Computed values

formula & symmetry & method & remark & energy of mixing ΔE$_{mix}$ (reference states: NaGaBr$_{4}$ and AgGaBr$_{4}$, both in space group Cmcm) [meV atom⁻¹] \\
\hline
sodium silver gallium bromide (NaAgGa$_{2}$Br$_{8}$) & Amm2 & PBE+D3(BJ) & doubtful: the cell and its end members may not have kept one structure & 3.460 \\